Calculated properties

We ran DFT-r2SCAN on Ti5Ga2As (Amm2) and found that its imaginary part of the interband dielectric function at 0.5 eV is 50, its imaginary part of the interband dielectric function at 0.75 eV is 38, its imaginary part of the interband dielectric function at 1 eV is 32, its imaginary part of the interband dielectric function at 1.25 eV is 31, its imaginary part of the interband dielectric function at 1.5 eV is 32 and its imaginary part of the interband dielectric function at 2 eV is 21.
We ran r2SCAN+rVV10 on Pb3SnBr6Cl2 (C2/m) and found that its electron m* (∥ b) is 0.32 m_0, its effective mass mn* for electrons 30° away from the c axis is 0.52 m_0 and its me* (9° from [101]) is 0.86 m_0.
We ran r2SCAN+rVV10 on C10H18CaO5 (P-1) and found that its mean atoms-in-molecules (AIM) charge on Ca is 1.67 e, its mean atoms-in-molecules (AIM) charge on H is 0.07 e, its mean atoms-in-molecules (AIM) charge on C is 0.36 e and its mean atoms-in-molecules (AIM) charge on O is -1.30 e.
When Y3Zn4Sn2 (C2/m, No. 12) is calculated with DFT-r2SCAN, the Fermi-level density of states is 0.34 per eV per atom.
When MnNi3Ge2 (P6_3/mmc, No. 194) is calculated with DFT-r2SCAN, the bare plasma frequency ωpl is 4.43 eV, the square root of the mean-square Fermi velocity is 3.96 ×10⁵ m/s, the electrical resistivity times electron MFP is 11.2 ×10⁻¹⁶ Ω m², the minimum plasma energy ħω_p is 2.71 eV, the plasma frequency along the direction where it is highest is 5.07 eV and the best-axis ρλ is 9.13 ×10⁻¹⁶ Ω m².
When C17H14BrMnN2O4S (P-1) is calculated with r2SCAN+rVV10, the theoretical E_gap is 1.71 eV.
When C6H11Cl3O2 (P2_1, No. 4) is calculated with r2SCAN+rVV10, the mean C Bader volume is 7.3 Å^3, the mean H Bader volume is 5.1 Å^3, the mean O Bader volume is 14.9 Å^3 and the mean Cl Bader volume is 29.8 Å^3.
We ran r2SCAN+rVV10 on Ca3BrCl5 (Cmmm, No. 65) and found that its hole effective mass along c is 3.8 m_0, its effective mass of holes in the a direction is 4.3 m_0 and its effective mass of holes in the b direction is 10 m_0.